compound & space group & system & method & remark & substitution energy E_sub [eV] \\
\hline
merenskyite (palladium ditelluride) & - & N on the Te site (NTe), 1 of 18 replaced & HSE06 & - & 4.9 \\
Mn5Si3-type Zr5Si3 & P63/mcm, no. 193 & Sn on the Si site (SnSi), 1 of 12 replaced & LDA & doubtful: it includes the strain energy of another functional's geometry & 0.9 \\
MgY2Al & P4/mmm & Sn substituting for Al, 1 in 8 & PET-OMAD-S (machine-learned potential) & - & -0.9 \\
chalcopyrite zinc tin arsenide & I-42d, no. 122 & Fe on the Zn site (FeZn), 1 of 8 replaced & r2SCAN & - & 1.2 \\
AgCu8Se6 & R-3 & Te substituting for Se, 1 in 12 & r2SCAN & doubtful: the cells may differ in a second way, such as a distortion that only some of them made, so their differences needn't come from the stated change & 0.1 \\
Rb2NaHgF6 & Fm-3m, no. 225 & Ag on the Hg site (AgHg), 1 of 4 replaced & MACE-MPA-0 (machine-learned potential) & - & 0.2 \\
HfZr2TiTe8 & P2/m & Sb substituting for Te (next to 1 Ti and 2 Zr), 1 in 16 & OFR2 & doubtful: it includes the strain energy of another functional's geometry & 1.3 \\
silver lanthanum molybdate (LaAgMo2O8) & I-4, no. 82 & Zn on the Ag site (ZnAg), 1 of 4 replaced & r2SCAN & - & 0.0 \\
BSi2P & I-42d & As substituting for P, 1 in 16 & HSE06 & doubtful: it includes the strain energy of another functional's geometry & 0.5 \\
K2HgGeSe4 & I-42m, no. 121 & S on the Se site (SSe), 1 of 16 replaced & r2SCAN & - & -0.1 \\
MgBi2O6 & P42/mnm & Zn substituting for Bi, 1 in 8 & HSE06 & doubtful: the cell isn't fully relaxed & 4.8 \\
GaAl3P2Sb2 & Cm, no. 8 & Te on the Sb site (TeSb) (site 2 of 2), 1 of 12 replaced & r2SCAN+rVV10+SOC & doubtful & 0.2 \\